Task: estimate the r²SCAN+rVV10 result for polar o-HfO₂ (Pca2_1) with a cation sublattice that is 12.5% Ta and 3.12% vacant, the vacancies compensating the Ta (no applied stress, one SQS realization with cell contents Hf₂₇Ta₄O₆₄) (remark: not checked against measurements).
Answer: orientationally averaged ε∞ 4.84

Q: What does DFT (r2SCAN) give for dysprosium-doped HfO₂ in the polar Pca2_1 phase, Dy on 6.25% of cation sites with compensating V_O on 1.56% of O sites (no applied stress, one SQS realization with cell contents Hf₃₀Dy₂O₆₃) (remark: not checked against measurements)?
A: The orientationally averaged ε∞ is 4.65.

Q: What does DFT (PBEsol) give for the tetragonal P42/nmc phase of ZrO₂ with Y (6.25% of cation sites) and Ti (3.12% of cation sites), charge-balanced by vacancies on 1.56% of the O sublattice (no applied stress, one SQS realization with cell contents Zr₂₉Y₂TiO₆₃) (remark: not checked against measurements)?
A: The orientationally averaged ε∞ is 5.53.

Task: estimate the r²SCAN+rVV10 result for polar orthorhombic (Pca21) ZrO2 with Sc on 3.12% of the cation sites and V on 3.12% of the cation sites (stress-free, one quasi-random Zr30ScVO64 cell) (remark: not checked against measurements).
Answer: orientationally averaged ε∞ 5.14

Q: What does r²SCAN+rVV10 give for tetragonal (P42/nmc) HfO2 with Al on 12.5% of the cation sites and compensating vacancies on 3.12% of the O sites (clamped to the polar phase's (001) plane at -2% biaxial strain, in its own lowest orientation, one quasi-random Hf28Al4O62 cell) (remark: not checked against measurements; the tetragonal cell is distorted, and is tetragonal only on average)?
A: The orientationally averaged ε∞ is 4.47.

Task: estimate the DFT (PBEsol) result for Hf₀.₅Zr₀.₅O₂ in the tetragonal P42/nmc structure with Ba replacing 3.12% of the cations, charge-balanced by vacancies on 1.56% of the O sites (epitaxially strained to the (111) plane of the polar phase at +2% biaxial strain, in its own lowest-energy orientation, single Zr₁₆Hf₁₅BaO₆₃ SQS) (remark: not checked against measurements; the tetragonal cell is distorted, and is tetragonal only on average).
Answer: orientationally averaged ε∞ 5.30

Task: estimate the r²SCAN+rVV10 result for ZrO₂ in the tetragonal P42/nmc structure with Be replacing 3.12% of the cations, charge-balanced by vacancies on 1.56% of the O sites (epitaxially strained to the (001) plane of the polar phase at +2% biaxial strain, in its own lowest-energy orientation, single Zr₃₁BeO₆₃ SQS) (remark: not checked against measurements; the tetragonal cell is distorted, and is tetragonal only on average).
Answer: orientationally averaged ε∞ 4.85

Task: estimate the DFT (LDA) result for beryllium-doped ZrO₂ in the polar Pca2_1 phase, Be on 6.25% of cation sites with compensating V_O on 3.12% of O sites (no applied stress, one SQS realization with cell contents Zr₃₀Be₂O₆₂) (remark: not checked against measurements).
Answer: orientationally averaged ε∞ 5.28

Task: estimate the DFT (r2SCAN) result for Hf₀.₅Zr₀.₅O₂ in the tetragonal P42/nmc structure with Bi replacing 12.5% of the cations, charge-balanced by vacancies on 3.12% of the O sites (no applied stress, one SQS realization with cell contents Hf₁₄Zr₁₄Bi₄O₆₂) (remark: not checked against measurements; the tetragonal cell is distorted, and is tetragonal only on average).
Answer: orientationally averaged ε∞ 5.09

Task: estimate the hybrid DFT (HSE06) result for monoclinic (P21/c) Hf0.5Zr0.5O2 with C on 12.5% of the cation sites (stress-free, one quasi-random Hf14Zr14C4O64 cell) (remark: not checked against measurements).
Answer: orientationally averaged ε∞ 4.07

Task: estimate the DFT (PBEsol) result for (Mg, W) co-doped monoclinic Hf₀.₅Zr₀.₅O₂ (P21/c) with 3.12% Mg and 3.12% W on the cation sites (no applied stress, one SQS realization with cell contents Hf₁₅Zr₁₅MgWO₆₄) (remark: not checked against measurements).
Answer: orientationally averaged ε∞ 5.18

Q: What does DFT (PBEsol) give for tetragonal (P42/nmc) Hf0.5Zr0.5O2 with Al on 12.5% of the cation sites, Ti on 6.25% of the cation sites and compensating vacancies on 3.12% of the O sites (stress-free, one quasi-random Hf13Zr13Al4Ti2O62 cell) (remark: not checked against measurements; the tetragonal cell is distorted, and is tetragonal only on average)?
A: The orientationally averaged ε∞ is 5.10.

Q: What does DFT (LDA) give for tetragonal (P42/nmc) ZrO2 with Y on 12.5% of the cation sites and compensating vacancies on 3.12% of the O sites, with the dopants filling adjacent cation planes in turn, normal to the polar phase's b axis (stress-free, Zr28Y4O62 cell) (remark: the tetragonal cell is distorted, and is tetragonal only on average)?
A: The orientationally averaged ε∞ is 5.37.

Q: What does DFT (LDA) give for monoclinic (P21/c) HfO2 with Gd on 6.25% of the cation sites and Nb on 6.25% of the cation sites (stress-free, one quasi-random Hf28Gd2Nb2O64 cell) (remark: not checked against measurements)?
A: The orientationally averaged ε∞ is 5.10.

Q: What does DFT (r2SCAN) give for tetragonal HfO₂:Al,Nb (P42/nmc, 6.25% Al and 6.25% Nb relative to all cations) (epitaxially strained to the (001) plane of the polar phase at 0% biaxial strain, in its own lowest-energy orientation, single Hf₂₈Al₂Nb₂O₆₄ SQS) (remark: not checked against measurements; the tetragonal cell is distorted, and is tetragonal only on average)?
A: The orientationally averaged ε∞ is 4.65.

Q: What does DFT (PBEsol) give for tetragonal ZrO₂:Y,V (P42/nmc, 3.12% Y and 3.12% V relative to all cations) (no applied stress, one SQS realization with cell contents Zr₃₀YVO₆₄) (remark: not checked against measurements)?
A: The orientationally averaged ε∞ is 5.61.

Q: What does hybrid DFT (HSE06) give for erbium-doped ZrO₂ in the polar Pca2_1 phase, Er on 6.25% of cation sites with compensating V_O on 1.56% of O sites (no applied stress, one SQS realization with cell contents Zr₃₀Er₂O₆₃) (remark: not checked against measurements)?
A: The orientationally averaged ε∞ is 4.61.

Q: What does DFT (LDA) give for tetragonal (P42/nmc) HfO2 with Sn on 3.12% of the cation sites and uncompensated vacancies on 3.12% of the O sites (stress-free, one quasi-random Hf31SnO62 cell) (remark: not checked against measurements; the cell is held, and may deform if free)?
A: The orientationally averaged ε∞ is 5.53.

Q: What does r²SCAN+rVV10 give for the monoclinic P21/c phase of ZrO₂ with 3.12% of the O atoms removed for charge compensation and 12.5% of the cations replaced by La, layer by layer, in adjacent cation planes normal to the b axis of the ferroelectric phase (Zr₂₈La₄O₆₂ cell at its equilibrium lattice parameters) (remark: not checked against measurements)?
A: The orientationally averaged ε∞ is 4.81.

Q: What does DFT (r2SCAN) give for monoclinic ZrO₂, space group P21/c, doped with erbium (12.5% of cation sites) and containing 3.12% compensating oxygen vacancies (no applied stress, one SQS realization with cell contents Zr₂₈Er₄O₆₂) (remark: not checked against measurements)?
A: The orientationally averaged ε∞ is 4.69.

Q: What does DFT (r2SCAN) give for ZrO₂ in the tetragonal P42/nmc structure with Y replacing 6.25% of the cations, charge-balanced by vacancies on 1.56% of the O sites (epitaxially strained to the (111) plane of the polar phase at +3% biaxial strain, in its own lowest-energy orientation, single Zr₃₀Y₂O₆₃ SQS) (remark: not checked against measurements; the tetragonal cell is distorted, and is tetragonal only on average)?
A: The orientationally averaged ε∞ is 4.87.

Task: estimate the r²SCAN+rVV10 result for tetragonal (P42/nmc) HfO2 with Ti on 6.25% of the cation sites (clamped to the polar phase's (111) plane at -2% biaxial strain, in its own lowest orientation, one quasi-random Hf30Ti2O64 cell) (remark: not checked against measurements; the tetragonal cell is distorted, and is tetragonal only on average).
Answer: orientationally averaged ε∞ 4.72

Q: What does DFT (LDA) give for ZrO₂ in the tetragonal P42/nmc structure with Sr replacing 3.12% of the cations, charge-balanced by vacancies on 1.56% of the O sites (epitaxially strained to the (111) plane of the polar phase at +2% biaxial strain, in its own lowest-energy orientation, single Zr₃₁SrO₆₃ SQS) (remark: not checked against measurements; the tetragonal cell is distorted, and is tetragonal only on average)?
A: The orientationally averaged ε∞ is 5.44.

Task: estimate the hybrid DFT (HSE06) result for (Ca, Mo) co-doped monoclinic HfO₂ (P21/c) with 6.25% Ca and 6.25% Mo on the cation sites (no applied stress, one SQS realization with cell contents Hf₂₈Ca₂Mo₂O₆₄) (remark: not checked against measurements).
Answer: orientationally averaged ε∞ 4.39